Calculated properties

r2SCAN run on Ti4N5 [I4/m] (remark: −0.97 eV on another face) finished: adsorption energy E_ads of H at the r2SCAN level = -0.68 eV
r2SCAN run on Ti2WHg(001) surface [P4/mmm] finished: adsorption energy E_ads of H at the r2SCAN level = -0.86 eV
r2SCAN run on Mo15S19(10-10) surface [P6_3/m] finished: adsorption energy E_ads of H at the r2SCAN level = -0.06 eV, adsorption energy E_ads of S at the r2SCAN level = -0.11 eV, hydrogen adsorption energy minus sulfur adsorption energy with the r2SCAN meta-GGA functional = 0.06 eV
r2SCAN run on MgHf5N6(131) surface [C2/m], slab: large finished: adsorption energy E_ads of H at the r2SCAN level = -0.69 eV
r2SCAN run on Heusler Co2FeGa(110) surface finished: adsorption energy E_ads of H at the r2SCAN level = -0.76 eV, CH3 adsorption energy (r2SCAN) = 0.21 eV, ΔE(H*) − ΔE(CH3*) computed with r2SCAN = -0.97 eV
r2SCAN run on Tb4Rh7As6 [Im-3m], (111) surface finished: adsorption energy E_ads of H at the r2SCAN level = -0.65 eV, CO adsorption energy (r2SCAN) = -1.932 eV, ΔE(H*) − ΔE(CO*) computed with r2SCAN = 1.29 eV
r2SCAN run on CuSiAsTe(11-20) surface [R3m] finished: adsorption energy E_ads of H at the r2SCAN level = -0.75 eV
r2SCAN run on Zr4BN2 [Cmcm] finished: adsorption energy E_ads of H at the r2SCAN level = -1.435 eV
r2SCAN run on L12 TiCo3(111) surface [Pm-3m] finished: adsorption energy E_ads of H at the r2SCAN level = -0.897 eV
r2SCAN run on ZrPtZn [Pnma], (210) surface, slab: large finished: adsorption energy E_ads of H at the r2SCAN level = -0.56 eV, adsorption energy E_ads of O at the r2SCAN level = -1.82 eV, hydrogen adsorption energy minus oxygen adsorption energy with the r2SCAN meta-GGA functional = 1.25 eV
r2SCAN run on Ti3NbAs2(001) surface [I4mm], slab: large finished: adsorption energy E_ads of H at the r2SCAN level = -0.01 eV, OH adsorption energy (r2SCAN) = -1.491 eV, ΔE(H*) − ΔE(OH*) computed with r2SCAN = 1.48 eV
r2SCAN run on HfRuSi [Ima2] finished: adsorption energy E_ads of H at the r2SCAN level = -1.116 eV
r2SCAN run on Zr4O [R-3], (0001) surface, slab: large finished: adsorption energy E_ads of H at the r2SCAN level = -1.28 eV
r2SCAN run on YPt2Si2(112) surface [P4/nmm] finished: adsorption energy E_ads of H at the r2SCAN level = -0.37 eV, adsorption energy E_ads of O at the r2SCAN level = -1.58 eV, hydrogen adsorption energy minus oxygen adsorption energy with the r2SCAN meta-GGA functional = 1.20 eV
r2SCAN run on TaBe3 [R-3m], (0001) surface finished: adsorption energy E_ads of H at the r2SCAN level = -1.05 eV, OH adsorption energy (r2SCAN) = -1.783 eV, ΔE(H*) − ΔE(OH*) computed with r2SCAN = 0.73 eV
r2SCAN run on TaW7(110) surface [Im-3m] finished: adsorption energy E_ads of H at the r2SCAN level = -0.94 eV, adsorption energy E_ads of Cl at the r2SCAN level = -2.09 eV, hydrogen adsorption energy minus chlorine adsorption energy with the r2SCAN meta-GGA functional = 1.16 eV
r2SCAN run on Co3Pd5(001) surface [P4/mmm] finished: adsorption energy E_ads of H at the r2SCAN level = -0.28 eV, adsorption energy E_ads of S at the r2SCAN level = -1.608 eV, hydrogen adsorption energy minus sulfur adsorption energy with the r2SCAN meta-GGA functional = 1.33 eV
r2SCAN run on titanium carbosilicide (Ti3SiC2) [P6_3/mmc], (10-10) surface finished: adsorption energy E_ads of H at the r2SCAN level = -0.089 eV
r2SCAN run on Cu2V2O7 [Fdd2], (110) surface, slab: large finished: adsorption energy E_ads of H at the r2SCAN level = -1.10 eV
r2SCAN run on Ti11O18(101) surface [P1] finished: adsorption energy E_ads of H at the r2SCAN level = -0.136 eV
r2SCAN run on ZrNiAl(11-21) surface [P-62m] finished: adsorption energy E_ads of H at the r2SCAN level = -1.15 eV, CH3 adsorption energy (r2SCAN) = -0.36 eV, ΔE(H*) − ΔE(CH3*) computed with r2SCAN = -0.79 eV
r2SCAN run on Zr4PdCd(001) surface [P4/mmm] finished: adsorption energy E_ads of H at the r2SCAN level = -0.893 eV
r2SCAN run on Zr5Sn4(10-10) surface [P6_3/mcm] finished: adsorption energy E_ads of H at the r2SCAN level = -1.38 eV
r2SCAN run on FeAlSi [I4mm], (110) surface finished: adsorption energy E_ads of H at the r2SCAN level = -0.154 eV
r2SCAN run on Hf2Ti3Si4 [P21/c], (100) surface finished: adsorption energy E_ads of H at the r2SCAN level = -0.91 eV
r2SCAN run on Dy5Zn3 [I4/mcm], slab: large finished: adsorption energy E_ads of H at the r2SCAN level = -1.18 eV
r2SCAN run on Ni2Bi3(100) surface [C2/m], slab: large finished: adsorption energy E_ads of H at the r2SCAN level = 0.493 eV, CO adsorption energy (r2SCAN) = -0.05 eV, ΔE(H*) − ΔE(CO*) computed with r2SCAN = 0.55 eV
r2SCAN run on L10 MnPd [P4/mmm], (101) surface finished: adsorption energy E_ads of H at the r2SCAN level = -0.43 eV, adsorption energy E_ads of O at the r2SCAN level = -0.51 eV, hydrogen adsorption energy minus oxygen adsorption energy with the r2SCAN meta-GGA functional = 0.08 eV
r2SCAN run on La4Mg3Ir2(100) surface [P2/m] finished: adsorption energy E_ads of H at the r2SCAN level = -0.56 eV, CH3 adsorption energy (r2SCAN) = 0.20 eV, ΔE(H*) − ΔE(CH3*) computed with r2SCAN = -0.76 eV
r2SCAN run on Zn2VO4 [Imma], (110) surface, slab: large finished: adsorption energy E_ads of H at the r2SCAN level = -0.22 eV
r2SCAN run on Zr2Fe3Al(0001) surface [P6_3/mmc] finished: adsorption energy E_ads of H at the r2SCAN level = -0.958 eV, CO adsorption energy (r2SCAN) = -1.93 eV, ΔE(H*) − ΔE(CO*) computed with r2SCAN = 0.98 eV
r2SCAN run on Ac2Au2Pb [P4/mbm], (201) surface, slab: large finished: adsorption energy E_ads of H at the r2SCAN level = -0.367 eV